First-principles data

Q: What does r²SCAN give for B1 AsHo(100)?
A: The vacuum work function is 4.05 eV.

Task: estimate the r2SCAN, harmonic result for GeNbY (No. 129).
Answer: lowest optical phonon frequency ω_opt(Γ) in r2SCAN (< 0 if imaginary) 115 1/cm, max. phonon frequency at q = 0 (r2SCAN, without NAC) 260 1/cm, lowest cell-doubling phonon frequency (r2SCAN, negative if imaginary) 55 1/cm, r2SCAN imaginary soft-mode frequency (most negative value, 0 if none) 0 1/cm, maximum phonon energy ħω_max (r²SCAN) 260 1/cm and average phonon frequency ⟨ω⟩ calculated with r2SCAN 167 1/cm

Task: estimate the HSE06 result for perovskite H3KMg.
Answer: computed minimum direct band gap 5.85 eV

Q: What does r²SCAN give for Fe16Hf6Si7 (No. 225)?
A: The total magnetic moment per atom is 0.00 μ_B/atom.

Task: estimate the r²SCAN result for SiTiY (No. 129).
Answer: computed bandgap 0.00 eV

Q: What does PBEsol+DMFT at 600 K with a fixed double counting, paramagnetic give for B4FeGd (No. 55)?
A: The DMFT bandgap Eg in the PM phase is 0.0 eV, the DMFT quasiparticle mass enhancement m*/mb is 1.54, the Sommerfeld constant per formula unit calculated within DMFT is 10.3 mJ/(mol K²), the maximum DMFT instantaneous local moment √⟨m_z²⟩ is 1.78 μ_B and the largest dynamically screened local magnetic moment along a single axis in the paramagnetic phase (DMFT) is 0.53 μ_B.

Q: What does r²SCAN give for LaRh2P2 (P4/nmm)?
A: The incompressibility is 162 GPa.

Q: What does diffusion Monte Carlo on cohesion (with LDA's fixed nodes, against r2SCAN) give for B1 HK?
A: The DMC correction to the cohesive energy is 0.05 eV/atom.

Task: estimate the r²SCAN result for CaCl4F4Sr3 (No. 99).
Answer: density 3.77 g/cc, signed distance to the hull of all other phases (positive above) 8 meV per atom and cohesive energy 4.93 eV/atom

Q: What does r2SCAN+U+rVV10 give for Mn2V3O8 (C2/m)?
A: The volume is 10.9 Å^3/atom.

Q: What does r²SCAN give for CaO9W3(001) (No. 11)?
A: The vacuum work function is 5.52 eV.

Q: What does HSE06 give for Se4Sn3 (No. 55)?
A: The computed bandgap is 0.00 eV.

Q: What does r2SCAN+U give for SnV6O12 (P-1)?
A: The G is 50 GPa and the Young's modulus E is 130 GPa.

Task: estimate the r²SCAN result for O17Ra8Sb4 (No. 8).
Answer: computed bandgap 2.44 eV

Q: What does HSE06 give for hexagonal Li2O2?
A: The total magnetic moment per atom is 0.00 μ_B/atom.

Q: What does r²SCAN give for Co5U (No. 216)?
A: The formation energy from the elements is 0.05 eV/atom.

Q: What does derived from the RPA on the volume (on r2SCAN's orbitals) give for CoO2Pt delafossite?
A: The density calculated in the random-phase approximation is 11.46 g/cc.

Task: estimate the the RPA on the bulk modulus (on r2SCAN's orbitals) result for Sc2AsO2 (I4/mmm).
Answer: bulk modulus K calculated within the RPA 99.2 GPa

Task: estimate the r²SCAN result for B2CoTa2(031) (No. 71).
Answer: vacuum work function 4.60 eV

Q: What does r²SCAN give for GdNiSi2 (No. 63)?
A: The largest site-resolved magnetic moment is 7.08 μ_B, the saturation magnetic polarisation Js is 0.00 T, the magnitude of the spin polarisation of the Fermi-level density of states is 0.00 % and the lowest energy among non-FM spin configurations, referenced to FM is -7 meV per magnetic atom.

Task: estimate the r²SCAN result for NiScSn (No. 62).
Answer: formation energy from the elements -0.65 eV/atom

Task: estimate the r²SCAN result for AlLiSe2 (No. 122).
Answer: density 3.43 g/cc, signed distance to the hull of all other phases (positive above) -101 meV per atom and cohesive energy 3.82 eV/atom

Q: What does r²SCAN give for the (111) surface of V3Mo2B6 (Cmmm)?
A: The vacuum work function is 4.66 eV.

Task: estimate the r2SCAN+U result for Li2NiSiO4 (Pmn21).
Answer: formation energy from the elements -2.38 eV/atom